First-principles data

HISS gives orthorhombic Tl2H2I3Br in Fmm2 (+1% biaxial strain in the (001) plane) a calculated band gap Eg of 3.05 eV. HSE06 gives tetragonal MoTa2Hf in P4/mmm (on the lattice of TiTa2Mo) a density of states N(E) averaged over approximately EF ± 0.2 eV of 0.914 states/eV per atom and an average band velocity magnitude at EF of 5.378 10⁵ m/s. PBEsol predicts that monoclinic BiInO4 in P2/c (+3% biaxial strain in the (001) plane) has a volume of 13.5 Å^3/atom. r2SCAN predicts that tetragonal Cu2SrSiSe4 in I-42m (on the lattice of CaCu2SiSe4) has a nearest-neighbor distance averaged over all atoms of 2.394 Å and a mean bond length between the Sr site and its 4 nearest neighbours of 2.949 Å.